Calculated properties

Task: estimate the PBE result for a neutral Co vacancy defect in C15 NbCo2 (Fd-3m, #227) (24-atom cell) (remark: doubtful).
Answer: net spin magnetization integrated over the cell 0.029 μB and largest local spin magnetic moment μ_spin 0.004 μB

Task: estimate the PBEsol result for P incorporated on the C sublattice in zinc-blende SiC (1 in 16) (remark: doubtful).
Answer: net spin magnetization integrated over the cell 0.319 μB and largest local spin magnetic moment μ_spin 0.002 μB